Calculated properties

TiMoN2 in P63/mmc; DFT-PBEsol; minimum optical phonon frequency ω_min at the Γ point (imaginary modes negative) 133.3 cm⁻¹; phonon-induced electrical resistivity parallel to the basal plane at room temperature 56.97 μΩ cm; phonon contribution to the c-axis resistivity at room temperature 138.8 μΩ cm; λep 0.686; electron mean free path at room temperature 1.881 nm
2H-SnS₂ in P-3m1, no. 164, (0001) in-plane biaxial strain of +1%, no out-of-plane cell relaxation; PET-OMat-S+D3(BJ) (machine-learned potential); minimum optical phonon frequency ω_min at the Γ point (imaginary modes negative) 196.4 cm⁻¹